Calculated properties

When C on O's site next to Zr on Hf's site in monoclinic HfO2 (P21/c) (charge -1, spin 1/2, on the O site with 4 Hf at a mean 2.20 Å, about C1 symmetry, nucleus: Zr with 6 O at 2.06 to 2.30 Å and 1 C at 2.18 Å, part of the defect, 2.18 Å from the atom with the most spin) is calculated with r2SCAN on HSE06 geometries (remark: this charge is never the stable one; the isotropic part lacks core polarization; in a test radical the isotropic part was over 25% off the all-electron value), the axial ⁹¹Zr hyperfine coupling b (A∥ = a + 2b) is -8.65 MHz.
When the band of the skeletal bend at C bonded to O and Ru (mixed with the skeletal bend at Ru bonded to seven C and O; skeletal bend at CH bonded to two C and Ru; the highest in wavenumber of 3 such; 2 modes per cell) at the reacting site before the step O-Ru(C5H5)(CO)2* + H2O → O-Ru(OH)(CO)2* + CpH (earlier: RuCpEt(CO)2 binds at O-H and loses Et as C2H6) on α-cristobalite SiO₂(101) with a single-silanol density of 4.9 nm⁻² (1.6 nm² surface cell) is calculated with GGA-PBEsol (remark: not checked against measurements), the infrared intensity (per cell, field normal to the surface) is 19 km/mol.